Calculated properties

Compound & Case & Theory & Remark & Result \\
\hline
O vacancy in a-Ga2O3 & site-averaged & DD-PBE0 & a learned potential made the glass; may be too deep; leaves out levels buried in the valence band, so may be too shallow & occupied defect Kohn–Sham eigenvalue relative to the CBM, charge 0 -3.61 eV \\
an O vacancy holding one H in amorphous Ga-Zn oxide (Ga:Zn = 5:1) & mean over sites & HSE06 & a learned potential made the glass; not checked against measurements; leaves out levels buried in the valence band, so may be too shallow & occupied defect Kohn–Sham eigenvalue relative to the CBM, charge -1 -1.94 eV \\